{"compound": "monoclinic hafnium(IV) oxide", "system": "vacancy–C complex (V_O–C_O), charge -1, spin 1/2, on the O site with 4 Hf at a mean 2.20 Å and the O site with 3 Hf at a mean 2.08 Å, about C1 symmetry, nucleus: C with 4 Hf at 2.09 to 2.17 Å, part of the defect, 4.36 Å from the atom with the most spin", "method": "r2SCAN on HSE06 geometries", "Voronoi atomic spin population ρ [electrons]": 0.059}
{"compound": "amorphous SiO2 with 4.1 OH per nm²", "system": "band of the O-H stretch of hydrogen-bonded OH bonded to Si (the lower in wavenumber of 2 such; one mode per cell) at the reacting site before the step O-H* + SiMe2(NMe2)2 → O-SiMe(NMe2)2* + CH4, 1.5 nm² cell", "method": "DFT-PBEsol", "remark": "not checked against measurements; one small patch, and a learned potential made the glass; rough, from few k-points", "in-plane IR intensity per cell (x + y) [km/mol]": 2600}
{"compound": "amorphous InGaZnO4 quenched at 270 K/ps", "system": "In atom (neighbours O at 2.00, 2.05 and 2.15 Å; nearest metal Zn at 3.01 Å; 1.62 Å from the defect) with the most spin in its sphere at an O vacancy (charge +1; the missing O was bonded to 1 In and 3 Zn; nearest metals In at 1.6 Å, Zn at 1.9 Å, Zn at 2.3 Å, Zn at 2.4 Å and Ga at 3.6 Å)", "method": "LAK on r2SCAN geometries", "remark": "not checked against measurements; a learned potential made the glass; the isotropic part lacks core polarization; this form is never the stable one in HSE06", "isotropic hyperfine constant A_iso of ¹¹⁵In [MHz]": 2104, "¹¹⁵In hyperfine coupling tensor principal component (smallest in magnitude) [MHz]": 2014, "intermediate-magnitude principal value of the ¹¹⁵In hyperfine tensor [MHz]": 2016, "¹¹⁵In hyperfine interaction along the principal axis of strongest coupling [MHz]": 2281}